First-principles data

We ran r2SCAN+rVV10 on the etch step (*N)2(*NH)Si(OCH3) + HF(g) + H2O(g) → (*N)2SiF(OCH3)···*NH2 + H2O(g) (HF adding across the Si-N back bond (to *NH), with H2O as the proton's relay) on β-Si3N4(0001) with 6.0 NH2 and 6.0 NH per nm² (1.50 nm² cell) (remark: this method missed its lab check on barriers) and found that its reaction barrier measured from the adsorbed initial state is 1.25 eV and its overall energy barrier (largest increase from any state to a subsequent one, including desorption) is 1.67 eV.
When the ligand transfer F* + BBr3 → Br* + BFBr2, which hands Br to a top Ga atom (originally bonded to 5 F) on GaF₃(01-12) surface at its five-coordinated site (lateral cell area of 2.01 nm²) is calculated with RPBE//r2SCAN+rVV10 (remark: r2SCAN+rVV10 missed its lab check on barriers; a lower path may exist; the saddle may be that of another motion), the reaction barrier with respect to the adsorbed reactant is 0.04 eV, the transition-state energy vs. reactants at infinite separation is 0.11 eV and the reverse barrier from the adsorbed products is -0.03 eV.
We ran r2SCAN+rVV10 on the reaction Si-O + HCl → Si-Cl + H-O of one molecule with one Si-O bond in Al₂SiO₅ in non-crystalline form (attack on Si bonded to 4 O, cleaving one typical 1.63 Å bond to O that bridges 2 Si at 137°) (remark: barely checked against measurements; a learned potential made the glass; other bonds change too; probably about 0.2 eV too low, to judge by coupled cluster on molecules; the search is unsure in glasses with a metal) and found that its activation energy Ea from the lowest-energy pre-reaction state at the bond is 1.50 eV.
We ran r2SCAN+rVV10 on the etch step (*Si)3CH + CF3(g) → (*Si)3C• + CHF3(g) (CF3• taking H) on 4H-SiC(000-1), with one H on each top C atom (0.98 nm² cell) (remark: this method missed its lab check on barriers; on the hexagonally stacked one of this polytype's two terraces; semilocal DFT tends to lower or remove radicals' barriers) and found that its reaction barrier measured from the adsorbed initial state is 0.14 eV, its relative TS energy (separated reactants = 0) is -0.05 eV, its reverse barrier from the adsorbed products is 0.49 eV and its overall energy barrier (largest increase from any state to a subsequent one, including desorption) is 0.29 eV.
We ran r2SCAN+rVV10 on the etch step Cl2(g) → Cl (on the site's neighbour Si) + Cl (on the site's own Si), with the surface's Si-Si parted (the first reaction of Cl2 near the Si-Si back bond of (*Si)(*SiH)2SiH) on Si(110) with a single hydrogen atom chemisorbed on each first-layer silicon atom (periodic slab with a lateral area of 1.25 nm²) (remark: this method missed its lab check on barriers; another bond may react more easily) and found that its reaction barrier measured from the adsorbed initial state is 0.59 eV, its relative TS energy (separated reactants = 0) is 0.37 eV, its reverse barrier height is 2.95 eV and its overall energy barrier (largest rise from any state to a later one) is 0.59 eV.
We ran r2SCAN+rVV10 on the ligand transfer O* + BF3 → O-BF2* + F*, which hands F to a top Si atom (originally bonded to 4 O) on amorphous SiO₂ with 1.4 free OH per nm² (lateral cell area of 1.45 nm²) (remark: not checked against measurements; one patch of a glass that a learned potential made; the site is in a strained three-membered ring; the surface is metastable, as it has a lower form) and found that its reaction barrier with respect to the adsorbed reactant is 0.32 eV, its transition-state energy vs. reactants at infinite separation is -0.25 eV, its activation energy of the reverse reaction is 1.74 eV and its overall barrier (largest rise from any state to a later one) is 0.32 eV.
We ran RPBE//r2SCAN+rVV10 on the reaction C(CH3)3* → H* + CH2C(CH3)2(g) (β-hydride elimination; the group's β H atom goes to a surface As atom that is bonded to its site) at two bonded surface atoms (Ga-C(CH3)3 and bare As) on otherwise clean GaAs(111)A 2×2 surface (1.66 nm² slab cell) (remark: not checked against measurements) and found that its E_act is 2.17 eV and its reverse barrier from the adsorbed products is 0.46 eV.
We ran HSE06-D3(BJ)//r2SCAN+rVV10 on the etch step *OH + *OH → *O + H2O(g) (H2O forming from OH and a neighbouring OH; once the site has reacted with 2 HBr) on bare (111) surface of cubic bixbyite In₂O₃ (periodic slab with a lateral area of 1.78 nm²) (remark: not checked against measurements; the initial surface may have a lower form) and found that its forward barrier height ΔE‡ is 1.50 eV.
When the reaction S-S + NH3 → S-NH2 + H-S of one molecule with one S-S bond in GeS₂ in non-crystalline form (representative site, S–S bond 2.06 Å, attacked S bound to 1 S and 1 Ge, leaving S bound to 1 S and 1 Ge at 94° to the bond) is calculated with r2SCAN+rVV10 (remark: barely checked against measurements; a learned potential made the glass; other bonds change too; probably about 0.2 eV too low, to judge by coupled cluster on molecules; the highest of 2 saddles; includes the molecule's move from another atom, where it may react more easily), the activation energy Ea from the lowest-energy pre-reaction state at the bond is 2.14 eV.
When the reaction O-H* + TiCl4 → O-TiCl3* + HCl (first ligand exchange) on Si₀.₅Ge₀.₅(100) surface with every dimer capped by OH at Si and H at Ge, on alternating sides of the row (1.22 nm² slab cell) is calculated with HSE06-D3(BJ)//r2SCAN+rVV10 with a CCSD(T) cluster correction (remark: r2SCAN+rVV10 missed its lab check on barriers; one random arrangement of the alloy), the activation energy with respect to the adsorbed reactant is 0.69 eV, the saddle-point energy relative to the separated reactants is -0.32 eV, the reverse barrier from the adsorbed products is 0.56 eV and the overall energy barrier including desorption (largest rise from any state to a later one) is 0.69 eV.
We ran ωB97M-V//r2SCAN+rVV10 on the etch step *TiF + HF(g) → *TiF-F + H (on 1 O) (HF splitting its H-F bond; once the site has reacted with 1 HF) on adsorbate-free rutile-type TiO₂(110) (lateral cell area of 1.15 nm²) (remark: not checked against measurements; a higher saddle may lie on the way; sensitive to the slab's thickness) and found that its reaction barrier with respect to the adsorbed reactant is 0.94 eV, its transition-state energy vs. reactants at infinite separation is 0.10 eV and its activation energy of the reverse reaction is 0.32 eV.
We ran HSE06-D3(BJ)//r2SCAN+rVV10 on the reaction O-Zr(NMe2)3* + H2O → O-Zr(NMe2)2(OH)* + HNMe2 (co-reactant's ligand exchange; following O-H* + Zr(NMe2)4 → O-Zr(NMe2)3* + HNMe2; the grafted Zr is bonded to two O and one OH of the surface) on amorphous Ta2O5 with 4.7 OH per nm² (1.27 nm² cell) (remark: r2SCAN+rVV10 missed its lab check on barriers; a higher saddle may lie on the way; one patch of a glass that a learned potential made; the reference surface relaxed to a lower form; the starting fragment isn't quite the equation's) and found that its activation energy with respect to the adsorbed reactant is 0.88 eV and its saddle-point energy relative to the separated reactants is 0.10 eV.
When the reaction C2H5* → H* + C2H4(g) (β-hydride elimination; the group's β H atom goes to a surface Al atom that is two bonds from its site) at two neighbouring top atoms (Al-C2H5 and Al-H) on H/AlN(0001), with the reaction site excluded from the H coverage (0.75 ML H coverage, 1.00 nm² surface cell) is calculated with rev-vdW-DF2//r2SCAN+rVV10 (remark: not checked against measurements), the E_act is 0.92 eV, the reverse barrier from the adsorbed products is 0.02 eV and the overall energy barrier including desorption (largest rise from any state to a later one) is 1.87 eV.
We ran rev-vdW-DF2//r2SCAN+rVV10 on the reaction NH3(g) + CH3* → NH2* + CH4(g) (exchange with a surface group; the molecule's H atom bonds to the surface group's C atom, and the rest of the molecule stays on the surface) at a surface In atom on otherwise clean InN(10-10) (a neighbouring N bears H, 1.61 nm² cell) (remark: not checked against measurements; the barrier may be largely the molecule's release from another site) and found that its activation energy with respect to the adsorbed reactant is 1.48 eV, its saddle-point energy relative to the separated reactants is 0.11 eV and its reverse barrier from an intermediate is 1.16 eV.
We ran r2SCAN+rVV10 on the reaction BH3 → BH2* + H* (dissociative adsorption) on bare Rh(111) facet (0.99 nm² slab cell) (remark: this method missed its lab check on barriers; a higher saddle may lie on the way; a lower path may exist; other bonds change too; r2SCAN+rVV10's magnetism here may be an artefact; the saddle covers only a later part of the step) and found that its activation energy with respect to the adsorbed reactant is 0.08 eV and its saddle-point energy relative to the separated reactants is -2.88 eV.
We ran rev-vdW-DF2//r2SCAN+rVV10 on the reaction PH2C(CH3)3(g) → PHC(CH3)3* + H* (dissociative adsorption; PHC(CH3)3 goes to the In atom and H to the Sb atom) at two bonded surface atoms (bare In and bare Sb) on clean (110) surface of InSb (1.80 nm² slab cell) (remark: r2SCAN+rVV10 missed its lab check on barriers) and found that its activation energy with respect to the adsorbed reactant is 1.54 eV, its saddle-point energy relative to the separated reactants is 0.67 eV and its activation energy of the reverse reaction is 0.87 eV.
When the etch step (*Ge)2(*GeH)Ge(OH) + HBr(g) → (*Ge)2(*GeH)GeBr + H2O(g) (HBr replacing OH) on Ge(100)-(2×1), with one OH and one H on each dimer, and every OH on the same side of the row (at the Ge that starts bonded to O at 1.80, Ge at 2.44, Ge at 2.45 and Ge at 2.52 Å, whose 1.80 Å bond breaks, 1.28 nm² cell) is calculated with RPBE//r2SCAN+rVV10 (remark: r2SCAN+rVV10 missed its lab check on barriers; a higher saddle may lie on the way; a proton is already shared or passed in the adsorbed state; the saddle covers only a later part of the step), the activation barrier with respect to the path's initial configuration is -0.01 eV.
When the ligand transfer F* + SiF2Cl2 → Cl* + SiF3Cl, which hands Cl to a top La atom (originally bonded to 9 F) on (0001)-oriented LaF₃ surface (lateral cell area of 1.33 nm²) is calculated with HSE06-D3(BJ)//r2SCAN+rVV10 (remark: r2SCAN+rVV10 missed its lab check on barriers; a higher saddle may lie on the way; other bonds change too), the reaction barrier with respect to the adsorbed reactant is 0.40 eV.
When the reaction N-Ti(NEtMe)3* + NH3 → N-Ti(NH2)(NEtMe)2* + HNEtMe (co-reactant's ligand exchange; following N-H* + Ti(NEtMe)4 → N-Ti(NEtMe)3* + HNEtMe; the grafted Ti is bonded to one N of the surface) on TiN(111) surface with every next-layer N site occupied by NH (0.93 nm² slab cell) is calculated with RPBE//r2SCAN+rVV10 (remark: r2SCAN+rVV10 missed its lab check on barriers; a lower path may exist), the activation energy with respect to the adsorbed reactant is 2.27 eV, the saddle-point energy relative to the separated reactants is 2.37 eV, the reverse barrier from an intermediate is 2.54 eV and the overall energy barrier including desorption (largest rise from any state to a later one) is 2.37 eV.
We ran r2SCAN+rVV10 on the reaction O-H* + O-AlBr2* → (O)2AlBr* + HBr (later ligand exchange; following O-H* + AlBr3 → O-AlBr2* + HBr; the grafted Al is bonded to one O and two OH of the surface) on hydroxylated α-Al₂O₃(0001) with 15.3 bridging OH/nm² (1.37 nm² slab cell) (remark: this method missed its lab check on barriers) and found that its E_act is 0.42 eV, its reverse barrier from an intermediate is 0.18 eV and its overall energy barrier including desorption (largest rise from any state to a later one) is 0.80 eV.
We ran rev-vdW-DF2//r2SCAN+rVV10 on the reaction N-Ta(NMe2)4* + N → N-Ta(NMe2)3(NMeCH2)* + NH (hydrogen abstraction by a radical; following N-H* + Ta(NMe2)5 → N-Ta(NMe2)4* + HNMe2; the grafted Ta is bonded to one N of the surface) on θ-TaN(0001), with a full layer of NH in the places of the next N (0.89 nm² cell) (remark: not checked against measurements; its electronic state is in doubt) and found that its activation energy with respect to the adsorbed reactant is 0.62 eV, its saddle-point energy relative to the separated reactants is 0.18 eV, its reverse barrier from the adsorbed products is 1.25 eV and its overall energy barrier including desorption (largest rise from any state to a later one) is 1.01 eV.
We ran ωB97M-V//r2SCAN+rVV10 on the etch step SOCl2(g) → Cl (on 4 Sr) + SOCl (on 1 O and 3 Sr), with the surface's Ti-O, Sr-O, Sr-O and Sr-O parted (SOCl2 breaking its S-Cl bond) on bare tetragonal SrTiO3(001), SrO-ended (1.21 nm² cell) (remark: not checked against measurements; a higher saddle may lie on the way; a lower path may exist; the path starts from an adduct; the saddle covers only a later part of the step; the saddle may be that of another motion) and found that its reaction barrier with respect to the path's starting point is 0.10 eV, its transition-state energy vs. reactants at infinite separation is -4.15 eV and its overall barrier (largest rise from any state to a later one) is 0.10 eV.
When the reaction H2O(g) + C2H5* → OH* + C2H6(g) (exchange with a surface group; the molecule's H atom bonds to the surface group's C atom, and the rest of the molecule stays on the surface) at a surface Ga atom on otherwise uncovered (11-20) surface of GaN (H on an adjacent N, 1.14 nm² surface cell) is calculated with rev-vdW-DF2//r2SCAN+rVV10 (remark: not checked against measurements), the activation energy with respect to the adsorbed reactant is 1.32 eV, the saddle-point energy relative to the separated reactants is -0.09 eV and the reverse barrier from the adsorbed products is 0.49 eV.
We ran r2SCAN+rVV10 on the ligand transfer F* + GaCl3 → Cl* + GaFCl2, which hands Cl to a top Zr atom (originally bonded to 6 F) on β-ZrF4(100) (1.54 nm² cell) (remark: this method missed its lab check on barriers; a higher saddle may lie on the way) and found that its reaction barrier with respect to the adsorbed reactant is 0.45 eV, its transition-state energy vs. reactants at infinite separation is -0.86 eV, its reverse barrier from the adsorbed products is 0.08 eV and its overall barrier including desorption (largest rise from any state to a later one) is 1.92 eV.